Computed values

| crystal | space group | theory | remark | result |
|---|---|---|---|---|
| stannite-type Cu2HgGeTe4 | - | r2SCAN+rVV10 | - | real dielectric function ε1(633 nm) 9.5; imaginary part of the dielectric function at 633 nm 8.5 |
| Y6As5Se | #12 | r2SCAN meta-GGA | - | density of states at the Fermi level 0.17 per eV per atom |
| KSr2AcTe4 | #10 | HSE06 hybrid DFT | - | theoretical energy gap 1.8 eV |
| KNaIrF6 | #149 | r2SCAN meta-GGA | - | formation enthalpy -2.4 eV per atom |
| RbNa2B6O10Cl | P212121 | r2SCAN meta-GGA | - | energy spacing of the two uppermost valence bands 0.00 eV |
| CrCo2 | #63 | r2SCAN meta-GGA | - | atomic volume 12 Å³ per atom |
| LaNiGe2 | #63 | r2SCAN meta-GGA | - | avg. Im ε_inter for λ from 800 to 2500 nm 23 |
| Mg4Pt | #55 | r2SCAN meta-GGA | - | density of states at the Fermi level 0.38 per eV per atom |
| Cs2TlMoCl6 | #225 | r2SCAN+U+rVV10 | - | magnetic moment 0.0 μ_B/atom |
| C14H13N5O5S | P-1 | r2SCAN+rVV10 shifted to the HSE06 gap | - | direct absorption edge (α = 1 μm⁻¹) 3.84 eV; theoretical blueshift of the absorption onset from the bandgap 0.47 eV; direct absorption edge (α = 10 μm⁻¹) 4.54 eV; direct contribution to the absorption coefficient at 589 nm 0.00 per μm; theoretical maximum power conversion efficiency of a 0.5 μm thick solar cell from direct absorption 0.5 % |
| RuRhPd | #129 | r2SCAN meta-GGA | - | bare Drude plasma energy 6.75 eV; lowest unscreened intraband plasma energy over electric-field directions 4.68 eV; energy of the lowest-lying plasmon 9.31 eV; quasi-static Q_LSPR (−ε1/ε2) at 633 nm 1.1; solar absorptance of an opaque sample 18 %; visible light transmittance of a 10 nm film 11 % |
| Sc2CSb | #194 | r2SCAN meta-GGA | metallic, and in good metals electrons carry most of the heat | ratio of bulk to shear moduli (K/G) 1.70; speed of longitudinal sound waves 6.06 km s⁻¹; sound velocity vT (shear mode) 3.48 km s⁻¹; mean acoustic wave velocity 3.86 km s⁻¹; Debye temp. 439 K; minimum lattice thermal conductivity κ_min 1.1 W/(m K) |